DFT results

rhombohedral N₂₁O₁₄Ti₂₉ (R3̄) by r2SCAN => volume per atom 10 Å³/atom
rhombohedral CuErOS (R3̄m) by r2SCAN (remark: 4f moments left out) => net magnetization 0.0 μB/atom
GeWO4 (P21/c), temperature: 300 by r2SCAN => lattice thermal conductivity κL in the c direction at room temperature from the phonon BTE with the r2SCAN functional 4.39 W/(m K)
triclinic Ca₆Mo₅O₂₄V (P1̄) by r2SCAN+U => net magnetization 0.0 μB/atom